Calculated properties

compound	symmetry	system	theory	result	lab value
monoclinic SiTa5	P2/m, monoclinic	-	PBEsol	lattice parameter along the a axis 4.446 Å; lattice constant b 3.423 Å; c-axis lattice parameter 7.138 Å; calculated density 15.29 g/cm³; mean nearest-neighbour (NN) spacing 2.759 Å; mean separation ⟨d⟩ between silicon and its 14 closest neighbors 2.965 Å	SiTa5 (hexagonal): density 12.86 g/cm³ (theoretical density)
Fr2NbSeCl5	I4mm	+3% uniaxial strain along [001]	PBEsol	lowest zone-center optical phonon frequency (negative if imaginary) 31.42 1/cm; ⟨ε_∞⟩ 3.567; zero-frequency electronic refractive index (directional average) 1.889; birefringence Δn (n_e − n_o) 0.085	-
orthorhombic ordered In0.2Al0.8As0.8Sb0.2	Imm2, orthorhombic	-	HSE12	calculated smallest direct gap 1.892 eV	-
tetragonal BaNOY	P4/mmm, tetragonal	-	HSE06	calculated E_g 0.92 eV	-